Simulation summary

1. Al2H2Sr in No. 164: DFT-r2SCAN electrons per atom (filled shells, Al 3p) 2.5, band centre from the Fermi level (filled shells, Al 3p) -2.91 eV, electrons per atom (filled shells, H 1s) 1.3, band centre from the Fermi level (filled shells, H 1s) -5.31 eV
2. Mg2Pd4GaSn in R-3m: DFT-r2SCAN electrons per atom (filled shells, Sn 5s) 1.4, band centre from the Fermi level (filled shells, Sn 5s) -8.29 eV, electrons per atom (filled shells, Sn 5p) 3.2, band centre from the Fermi level (filled shells, Sn 5p) -3.66 eV
3. As2Ta5W in No. 71: DFT-r2SCAN electrons per atom (filled shells, As 4p) 3.7, band centre from the Fermi level (filled shells, As 4p) -4.41 eV
4. AgBr6NaSn2 in No. 146: r2SCAN+rVV10 electrons per atom (filled shells, Ag 4d) 9.9, band centre from the valence band top (filled shells, Ag 4d) -2.30 eV, electrons per atom (filled shells, Sn 5s) 1.9, band centre from the valence band top (filled shells, Sn 5s) -5.23 eV, electrons per atom (filled shells, Sn 5p) 1.5, electrons per atom (filled shells, Br 4p) 5.5
5. Hf2Ru3Zr in No. 123: DFT-r2SCAN electrons per atom (filled shells, Hf 5d) 2.8, band centre from the Fermi level (filled shells, Hf 5d) -3.10 eV, electrons per atom (filled shells, Zr 4d) 2.9, band centre from the Fermi level (filled shells, Zr 4d) -3.01 eV, electrons per atom (filled shells, Ru 4d) 7.4, band centre from the Fermi level (filled shells, Ru 4d) -2.89 eV
6. Na3NbS4 in No. 43: DFT-r2SCAN electrons per atom (filled shells, Nb 4d) 3.8, electrons per atom (filled shells, S 3p) 4.8, band centre from the valence band top (filled shells, S 3p) -1.45 eV
7. BaLaMn2Se5 in No. 123: r2SCAN+rVV10 electrons per atom (filled shells, Ba 5p) 6.0, band centre from the Fermi level (filled shells, Ba 5p) -13.50 eV, electrons per atom (filled shells, La 5d) 1.8, electrons per atom (filled shells, La 4f) 0.2, band centre from the Fermi level (filled shells, La 4f) -1.27 eV, electrons per atom (filled shells, Mn 3d) 5.3
8. BaNiCuGa in R3m: DFT-r2SCAN electrons per atom (filled shells, Ga 4s) 1.4, band centre from the Fermi level (filled shells, Ga 4s) -6.81 eV, electrons per atom (filled shells, Ga 4p) 3.0, band centre from the Fermi level (filled shells, Ga 4p) -2.65 eV